According to ωB97M-V//ωB97X-D3(BJ), the gas-phase ligand exchange Al(CH3CH(CH3)O)(CH3)2 + GeH4 → AlH(CH3)2 + GeH3OCH(CH3)2 has an Eckart tunneling correction factor for the highest transition state at 100 °C of 1, an Eckart tunneling correction factor for the highest transition state at 200 °C of 1, an Eckart tunneling correction factor for the highest transition state at 300 °C of 1 and an Eckart tunneling correction factor for the highest transition state at 400 °C of 1.
At the PBEsol on HSE06 geometries level, the La–Ta complex (La_{Hf}–Ta_{Hf}) in HfZrO4 (Pc, monoclinic) (polar orthorhombic phase, Hf and Zr in alternate (001) planes, charge -1, spin 1/2, about C1 symmetry, nucleus: Ta with 7 O at 1.97 to 2.32 Å, part of the defect and with the most spin) (remark: transition-metal guests' couplings missed their lab check; much of the isotropic part may be the PAW potential's error; the PAW potential made test molecules' isotropic parts too large; the orbital term is left out, and may be large; the isotropic part lacks core polarization) shows an isotropic part a_iso of the ¹⁸¹Ta hyperfine tensor of -227 MHz.
According to DD-PBE0 on HSE06 geometries, Co on Zr's site in monoclinic ZrO2 (P21/c) (charge -1, spin 2, about C1 symmetry, nucleus: O with 1 Co at 1.95 Å and 2 Zr at 2.08 to 2.14 Å, 1.95 Å from the atom with the most spin) has an isotropic hyperfine parameter a for ¹⁷O of -17.1 MHz, an anisotropic part b of the ¹⁷O hyperfine interaction (A∥ = a_iso + 2b) of 3.73 MHz, a ¹⁷O C_Q of -2.72 MHz and a Voronoi spin population of the atom of 0.167 electrons.
At the DFT-r2SCAN level, scandium and phosphorus co-doped Hf0.5Zr0.5O2, antipolar orthorhombic phase (Pbca), at 6.25% and 6.25% of cation sites, respectively (stress-free, Hf14Zr14Sc2P2O64 SQS supercell, one configuration) (remark: not checked against measurements) shows a short lattice constant of the pseudocubic cell of 5.051 angstrom, an intermediate pseudocubic lattice parameter of 5.097 angstrom and a maximum pseudocubic lattice parameter of 5.222 angstrom.
According to r2SCAN+rVV10, m-Hf0.5Zr0.5O2 (space group P21/c) with substitutional Y at 6.25% of cation sites and Cl at 3.12% of anion sites (stress-free, Hf15Zr15Y2O62Cl2 SQS supercell, one configuration) (remark: not checked against measurements) has an average high-frequency dielectric constant ε_∞ of 4.77.
According to r2SCAN + transition-state theory with a kT/h prefactor, GeO2/Ge(001) interface with a nearby oxygen vacancy (2.1 Å into the amorphous GeO2 from interface 1, total charge 0, reaction: Ge-Ge + H2O → Ge-OH + H-Ge) (remark: one path at one site in one model; r2SCAN's zero-point terms may not suit the hybrids; not checked against measurements) has a log₁₀ of the forward reaction rate (s⁻¹) including zero-point energy at 125 °C of -6.5, a log₁₀ of the forward reaction rate (s⁻¹) including zero-point energy at 400 °C of 1.7, a log10 of the reverse-reaction rate per second with zero-point vibrational energy correction, 125 °C of 2.4 and a log10 of the reverse-reaction rate per second with zero-point vibrational energy correction, 400 °C of 6.9.
At the HSE06 ΔSCF on r2SCAN+rVV10 geometries level, an F atom (bonded to Ti of the surface; F-surface Ti 1.75 Å) of reacted XeF2 (split into Xe (with no bond to the surface) and 2 × F (on Ti)) on pristine anatase TiO2(101) (adsorbed at an areal density of 0.86/nm²) (remark: its lab check passed, but had no case like this; other products may be lower) shows a binding energy E_b of the fluorine 1s level with respect to the vacuum level of the surface without adsorbates (calibrated to one measured line) of 689.72 eV.
At the r2SCAN ΔSCF on r2SCAN+rVV10 geometries level, an N atom (in C4H13N2Si; bonded to 2 C and Si, and to Hf of the surface) of the adsorbed product of the step O-H* + SiH(NMe2)3 → O-SiH(NMe2)2* + HNMe2 on hydroxylated monoclinic HfO2(-111) slab carrying 2.3 terminal OH groups, 2.3 bridging OH groups and 2.3 H2O molecules per square nanometer of surface (adsorbed at an areal density of 0.76/nm²) (remark: not checked against measurements; the product may have lower forms) shows a chemical shift ΔE_b of the N 1s core level relative to N with 2 C and one Si as bonded neighbours in an isolated HSi(NMe2)3 molecule of -0.09 eV, a N 1s BE shift (initial-state only, vs. N bound to 2 C and Si in (Me2N)3SiH gas) of 1.23 eV and a screening contribution to the N 1s binding-energy shift relative to N bonded to 2 C and Si in tris(dimethylamino)silane vapour of -1.32 eV.
At the DFT-r2SCAN level, Ga-doped antipolar orthorhombic Pbca ZrO2 with 12.5% Ga on the cation sites and 3.12% charge-compensating O vacancies on the O sites (epitaxially strained to the (001) plane of the polar phase at +2% biaxial strain, in its own lowest-energy orientation, single Zr28Ga4O62 SQS) (remark: not checked against measurements) shows a short lattice constant of the pseudocubic cell of 4.936 angstrom, an intermediate pseudocubic lattice parameter of 5.155 angstrom and a maximum pseudocubic lattice parameter of 5.389 angstrom.
According to HSE06 on r2SCAN geometries, an O atom (bonded to 2 Ga; 3.42 Å from the defect) at an O vacancy with one H 2.2 Å away (charge -1; as H on metal; the missing O was bonded to 2 Ga and 1 Zn; the metals nearest to the vacant site are Ga at 1.2 Å, Zn at 1.9 Å, Ga at 2.4 Å, Ga at 2.7 Å and Zn at 3.1 Å) in amorphous gallium zinc oxide with an atomic Ga:Zn ratio of 2:1 (remark: such values missed their lab check; a learned potential made the glass; metals trap two of the electrons) has a nuclear quadrupole coupling constant C_Q of ¹⁷O of 4.88 MHz.
According to r2SCAN+rVV10, the ligand transfer F* + SiHCl(CH3)2 → H* + SiFCl(CH3)2, which hands H to a top Hf atom (originally bonded to 6 F) on a-HfF4 (cell area 1.39 nm²) (remark: one site of one small amorphous model) has a zero-point vibrational energy correction to the barrier from the adsorbed state of 0.01 eV, a ZPE(TS) − ZPE(separated reactants) of 0.05 eV, a zero-point vibrational energy correction to the adsorption energy before reaction of 0.04 eV and a ZPVE correction to ΔE_rxn (separated products relative to separated reactants) of -0.03 eV.
According to DFT-r2SCAN, an O atom (bonded to 2 In and 1 Zn; 2.64 Å from the defect) at interstitial H (charge -1; as a hydroxyl; nearest metals Ga at 2.3 Å, Zn at 2.6 Å, Ga at 2.6 Å, In at 2.8 Å and In at 2.8 Å) in amorphous In-Ga-Zn-O (In:Ga:Zn = 2:1:3) (remark: such values missed their lab check; a learned potential made the glass; metals trap two of the electrons, and in HSE06 such forms are almost never as stable as charge +1; includes a lasting rearrangement of the glass) has a nuclear quadrupole coupling constant C_Q of ¹⁷O of 6.22 MHz and a quadrupolar asymmetry parameter η_Q of 0.39.